Calculated properties

We ran PBEsol on HfMoB$_4$ [Immm] and found that its volume is 9.1 Å³/atom. When ScZn$_2$ [P$\bar{3}$m1] is calculated with vdW-DF3-opt2, the volume is 16.5 Å³/atom.